Computed values

Q: What does HSE06 give for Sc3Sb2Se (space group Immm, orthorhombic)?
A: The volume is 23.5 Å³ per atom.

Q: What does LDA give for MgTlInCl4 (space group Cm, monoclinic)?
A: The hole mass (harmonic mean over directions) is 1.766 m_e.

Q: What does PET-MAD-S 1.6 (machine-learned potential) give for Ga6Si5 (space group R-3c)?
A: The formation energy is 0.17 eV per atom.

Task: estimate the PBEsol result for RuPtO4 (space group Cmmm, orthorhombic).
Answer: density of states within about 0.4 eV of the Fermi level 0.557 states/eV per atom

Task: estimate the LDA+SOC result for BaAl3 (space group Pmmm) (remark: doubtful).
Answer: mean Fermi velocity 7.557 10⁵ m/s

Task: estimate the PBEsol result for Na2Cd2SSe2 (space group C2/m, monoclinic).
Answer: mean electron effective mass 0.17 electron masses

Task: estimate the r2SCAN result for V3TiC2Ge2 (space group P3m1).
Answer: formation energy -0.65 eV per atom

Q: What does LDA give for AuZn5 (space group P-62m) (-1.5% biaxial strain in the (0001) plane, other dimensions held)?
A: The density of states within about 0.2 eV of the Fermi level is 0.183 states/eV per atom.

Task: estimate the PET-MAD-S 1.6 (machine-learned potential) result for CaInAlCl4F2 (space group C2).
Answer: highest zone-centre vibration of the computed cell 657.6 cm⁻¹ and energy of mixing from CaInAlF6 and CaInAlCl6 in the P312 structure -21.43 meV/atom

Q: What does TPSS give for CaPbF6 (space group R-3, rhombohedral)?
A: The formation energy is -2.58 eV per atom.

Q: What does rev-vdW-DF2 give for pyrite-type SiAs2 (space group Pa-3, cubic)?
A: The density of states within about 0.4 eV of the Fermi level is 0.204 states/eV per atom.

Task: estimate the MACE-MPA-0 (machine-learned potential) result for InAlAsSb (space group Pmm2) (+2.4% uniaxial strain along [010], other dimensions held).
Answer: energy relative to the unstrained cell 4.501 meV/atom and uniaxial stress, positive in tension 2.031 GPa

Q: What does LDA give for Mn6Bi3SeS2 (space group C2/m) (remark: doubtful: it includes the strain energy of another functional's geometry)?
A: The formation energy is 0.28 eV per atom.

Task: estimate the HISS result for Ti3Al (space group I4/mmm, tetragonal).
Answer: density of states within about 0.2 eV of the Fermi level 0.570 states/eV per atom and mean Fermi velocity 3.784 10⁵ m/s

Task: estimate the r2SCAN result for ScCuS2 (space group P3m1) (remark: without LO-TO splitting).
Answer: highest zone-center phonon frequency 371 cm⁻¹

Task: estimate the HSE12s result for LaRu2Si2N (space group I4/mmm) (+1.5% uniaxial strain along [110]).
Answer: volume 15.8 Å³ per atom

Q: What does HSE06+D3(BJ) give for Sc2SnSi3O11 (space group P1, triclinic)?
A: The volume is 14.2 Å³ per atom.

Q: What does PBEsol+DMFT give for TiO2 (space group Pna21)?
A: The largest lasting moment of a d shell in the paramagnet is 0.000 μB and the largest instantaneous moment of a d shell is 1.194 μB.

Q: What does r2SCAN give for Ag2ZnTiTe4 (space group I-4)?
A: The calculated smallest direct gap is 1.129 eV.

Q: What does PBEsol+DMFT give for Sr2CrWO6 (space group I4/m, tetragonal)?
A: The largest lasting moment of a d shell in the paramagnet is 2.371 μB and the largest instantaneous moment of a d shell is 2.685 μB.

Q: What does PBEsol give for AgSnSb (space group F-43m) (remark: without LO-TO splitting)?
A: The highest zone-center phonon frequency is 112 cm⁻¹.

Task: estimate the HSEsol result for TiCr2 (space group Fd-3m).
Answer: calculated band gap 0.00 eV

Task: estimate the HSE06 result for NbWIr6 (space group P-6m2, hexagonal).
Answer: calculated band gap 0.00 eV

Task: estimate the r2SCAN+rVV10 result for Mg4ZrAg (space group P4/mmm, tetragonal).
Answer: volume 20.5 Å³ per atom

Q: What does PBEsol give for Cu4SnGeS6 (space group Cm, monoclinic) ((100) in-plane biaxial strain of +2%)?
A: The lowest optical phonon at the zone centre (negative if imaginary) is 61.80 cm⁻¹.

Q: What does PET-MAD-S 1.6 (machine-learned potential) give for Co4ZrTaSi4 (space group Cmmm) (-0.8% biaxial strain in the (001) plane)?
A: The lowest optical phonon at the zone centre (negative if imaginary) is 76.10 cm⁻¹.

Q: What does LDA give for Rh2Cu3 (space group R-3m, rhombohedral) (with the lattice vectors of Au2Cu3)?
A: The net magnetic moment is 0.34 μB per atom.

Q: What does WC give for AuSnSb (space group P3m1)?
A: The calculated band gap is 0.00 eV.

Task: estimate the PBEsol+SOC result for BaZn2P2 (space group P-3m1, trigonal).
Answer: hole mass (harmonic mean over directions) 0.218 m_e

Measurements on CdGeP2 (I-42d) find a band gap of 1.72 eV (chalcopyrite).
Q: What does LAK give for chalcopyrite CdGeP2 (space group I-42d, tetragonal)?
A: The calculated band gap is 1.73 eV.

Q: What does PBEsol give for Cs2TlInCl4 (space group P2/m, monoclinic) (with the lattice vectors of Cs2TlInBr4)?
A: The lowest optical phonon at the zone centre (negative if imaginary) is -40.62 cm⁻¹.

Task: estimate the r2SCAN result for Hf2Zr3Zn (space group P4/mmm, tetragonal).
Answer: formation energy -0.07 eV per atom